First-principles data

When HgIn2Te4 (space group I-42m) is calculated with HSEsol, the enthalpy of formation is -0.4 eV atom⁻¹.
We ran r2SCAN+rVV10 on CsSnBSe3 (space group R3) and found that its enthalpy of formation is -0.5 eV atom⁻¹.
When orthorhombic V5CN4 (space group #38) is calculated with DFT-PBE, the enthalpy of formation is -0.9 eV atom⁻¹.
When Li3SbSe4 (space group I-42m) is calculated with DFT-HSE06, the enthalpy of formation is -0.9 eV atom⁻¹.
When CsAu2Hg2 (space group I4/mmm) is calculated with r2SCAN+rVV10, the enthalpy of formation is -0.2 eV atom⁻¹.
We ran DFT-PBE on tetragonal intermetallic Gd2Mg3Au5 (space group #87) and found that its enthalpy of formation is -0.7 eV atom⁻¹.
We ran r2SCAN+rVV10 on tetragonal strontium osmium phosphide SrOs2P2 (space group #139) and found that its enthalpy of formation is -0.7 eV atom⁻¹.
When tetragonal intermetallic DyPtAuIn (space group #129) is calculated with DFT-PBE, the enthalpy of formation is -0.8 eV atom⁻¹.
When monoclinic scandium iron beryllium silicide Sc2FeBeSi (space group #12) is calculated with DFT-r2SCAN, the enthalpy of formation is -0.4 eV atom⁻¹.
We ran r2SCAN+rVV10 on rhombohedral lithium copper selenide LiCu3Se3 (space group #166) and found that its enthalpy of formation is -0.4 eV atom⁻¹.
We ran DFT-r2SCAN on orthorhombic thorium osmium boride ThOs2B2 (space group #70) (nonmagnetic calculation) and found that its enthalpy of formation is -0.6 eV atom⁻¹.
We ran DFT-r2SCAN on monoclinic Cu2Cr2O7Cl2 (space group #12) and found that its enthalpy of formation is -1.3 eV atom⁻¹.